Simulation summary

Formula & Case & Theory & Remark & Reverse barrier height measured from the adsorbed product state [eV] \\
\hline
Si(111) with a monolayer of F (one on each outermost Si atom) & etch step (*Si)SiF3 + H2O(g) → *SiH + SiF3(OH)(g) (H2O breaking the last Si-Si back bond; once the site has reacted with 2 F2), 1.15 nm² cell & RPBE//r²SCAN+rVV10 & r2SCAN+rVV10 missed its lab check on barriers; an adsorbed atom starts beneath the surface; may include the relief of strain in an etched pit; other bonds change too & 2.59 \\